1. wet-etch step in which aqueous HF$_{2}$⁻ breaks the Sc-O bond of the Sc$_{2}$O$_{3}$ cluster model ScF$_{2}$(H$_{2}$O)-OSc(OH)$_{2}$(H$_{2}$O), 3 extra explicit H2O, [etchant] = 1 M, incoming ligand coordinates to the metal first: B3LYP-D4/C-PCM (remark: this method missed its lab check; the metal has fewer neighbors than in many solids, so may react far more easily than its film; the metal may hold too few waters; ωB97M-V's barriers on metals are below measured ones; forms with a further bridge, which can be much lower, were left out) ΔG at 25 °C from the lower to the upper of the two points defining the ωB97M-V barrier 30.1 kJ/mol
2. monoclinic ZrO$_{2}$, Au substitutional on Zr, spin-polarized, total moment 1 μB at charge state -4 and 0 μB at charge state -5: HISS (remark: it has rearranged away from the named sites; one charge is never the lowest (negative U); an unsure charge correction; such values missed their lab check) vertical absorption energy for exciting an electron from the defect at charge -5 to the conduction band 2.62 eV
3. amorphous Ga-Zn oxide (Ga:Zn = 1:5), Zn atom (with a share of the trapped electrons; neighbours O at 1.79, 1.83 and 2.50 Å; nearest metal Zn at 2.81 Å; 2.21 Å from the defect) at an O vacancy (charge 0; the missing O was bonded to 1 Ga and 2 Zn; nearest metals Ga at 1.5 Å, Zn at 1.5 Å, Zn at 2.2 Å, Zn at 3.2 Å and Zn at 3.6 Å): HSE06 on r2SCAN geometries (remark: such values missed their lab check; a learned potential made the glass) zinc-67 quadrupolar coupling C_Q -60.8 MHz, quadrupolar asymmetry parameter η$_{Q}$ 0.02
4. 2H-WSe2 (space group P63/mmc), O on Se's site next to a vacancy of Se, 2H polytype, at the measured lattice, charge -1, Cs but nearly C3v symmetry: RPBE average distance between the defect O atom and 3 neighboring W atoms 2.069 angstrom
5. β-Si$_{3}$N$_{4}$(10-10) with NH$_{2}$ and NH coverages of 4.5 and 4.5 nm⁻², band of the free N-H stretch of hydrogen-bonded NH2 bonded to Hf and Si (one mode per cell) at the reacting site after the step N-H* + HfCl4 → N-HfCl3* + HCl, in-plane cell area of 1.3 nm²: r2SCAN+rVV10 (remark: the product may have lower forms) d$_{avg}$ of the bonds involved in the stretching mode 1.018 angstrom, interatomic force constant along the bond axis, from the Cartesian Hessian 39.6 eV/Å²
6. antiparallel bilayer of CdI2-type ZnCl2 on PtS2 in AbC CbA stacking, sites labeled bottom to top, uppercase for anions and lowercase for cations, strained to the same lattice parameter: optB86b-vdW (remark: not checked against measurements) energy difference relative to the AbC AcB stacking configuration 60.16 meV per unit cell, spacing of the atomic planes bounding the van der Waals gap 3.626 angstrom, potential step (top vacuum minus bottom vacuum) 84.7 mV
7. wz-CdSe (P6_3mc) with 2.78% In substitution on the Cd sublattice, 4.9×10²⁰ cm⁻³, periodically arranged neutral impurities, cell dimensions from r2SCAN+rVV10 for the undoped crystal, no spin-orbit interaction: TASK on r2SCAN geometries (remark: the same calculation in HSE06 missed its lab check) calculated electron-induced band gap change in the pristine host (jellium model, equal carrier density) -0.040 eV, absorption-edge upshift ΔE (undoped host + jellium, same electron concentration n) 1.070 eV, m*$_{opt}$ (undoped host + jellium, same electron concentration) 0.339 m_e, bare plasma energy of the jellium-doped host at the same electron density 1.41 eV
8. wurtzite AlN, Ga substitutional on Al next to a native N interstitial, charge +1, spin 1, about Cs symmetry, nucleus: Ga with 4 N at 1.89 to 1.96 Å, part of the defect, 1.96 Å from the atom with the most spin: PBEsol on HSE06 geometries e²qQ/h for ⁶⁹Ga 44.7 MHz, net unpaired spin inside the atomic Voronoi polyhedron 0.038 electrons
9. gaseous AsH(vinyl), name: hydrido(vinyl)arsenic: G0W0@ωB97X-D3(BJ)//ωB97X-D3(BJ) (remark: not checked against measurements) ionization energy of occupied level 7, counted from the highest, degenerate levels grouped 14.3 eV, ionization energy of occupied level 8, counted from the highest, degenerate levels grouped 16.0 eV, ionization energy of occupied level 9, counted from the highest, degenerate levels grouped 18.1 eV, ionization energy of occupied level 10, counted from the highest, degenerate levels grouped 18.4 eV, ionization energy of occupied level 11, counted from the highest, degenerate levels grouped 20.1 eV, ionization energy of occupied level 12, counted from the highest, degenerate levels grouped 20.6 eV
10. trigonal Ta$_{2}$C (space group P-3m1, no. 164), interstitial Ir: PBEsol on r2SCAN geometries (remark: not checked against measurements) Ir defect formation energy (reference: elemental bulk Ir) 5.15 eV
11. Rh(CH$_{2}$CHCH$_{2}$)$_{3}$* on Rh(111): optB88-vdW//rev-vdW-DF2 (remark: the same calculation in rev-vdW-DF2 missed its lab check) chemisorption or physisorption energy (negative if bound) -1.79 eV
12. fluorinated monoclinic HfO2(-111), with 18.3 F per nm², after adding 6.1 HF per nm², one impact of a neutral 25 eV Ar atom, normal incidence, impact line 1.12 Å from a H atom 2.2 Å below the top and 0.58 Å from an O atom 2.9 Å below the top, slab at 0 K, at peak force on the projectile: RPBE on r2SCAN geometries (remark: not checked against measurements; one trajectory, not a mean) potential energy V (zero for the slab at rest with the projectile far away) 8.67 eV